Calculated properties

Calculations on a Mo dopant on a Ge site (Mo_Ge) in tetragonal ordered Ge0.25Si0.75 in P-4m2, #115 (chemically ordered alloy) with r²SCAN yield a Mo–Si nearest-neighbour bond length for charge 0 of 2.45 Å, a Δr(Mo) from the lattice site, q = 0 of 0.05 Å, a Mo–Si nearest-neighbour bond length for charge -1 of 2.41 Å and a Δr(Mo) from the lattice site, q = -1 of 0.03 Å.